Simulation summary

WTiB2 (space group Amm2, no. 38) by DFT (r2SCAN) -> unscreened plasma frequency ωp from the r²SCAN functional 3.74 eV, r2SCAN resistivity of a square wire of width 8 nm at room temperature 27.1 μΩ-cm, ρph(77 K) from Ziman's formula with r2SCAN 0.98 μΩ-cm, r2SCAN Drude scattering time τ at room temperature 27.9 fs, phonon-limited temperature coefficient of resistivity α (r2SCAN, 300 K) 0.458 % per K, resistivity anisotropy ρ_max/ρ_min (r2SCAN) 1.54
sulvanite-type TaCu3Te4 by HSEsol (remark: without LO-TO splitting) -> highest optical phonon frequency at Γ 232 cm^-1
Ga2CoY (space group Cmmm, no. 65) by DFT (r2SCAN) -> chroma √(a*² + b*²) 16, L* colour parameter 79, color coordinate a* -1, b* component in CIE L*a*b* color space 16, lowest of the three principal plasma energies 1.32 eV, ratio of the second-largest to the largest principal plasma energy 0.67
Zn4TeSe3 (space group R3m, no. 160) by hybrid DFT (HSE06) -> calculated electronic band gap 1.5 eV